[rSCAN] orthorhombic RbMgAuSe2 (rubidium magnesium gold selenide) (space group Cmme) (remark: doubtful: it includes the strain energy of another functional's geometry): E_f = -1.09 eV per atom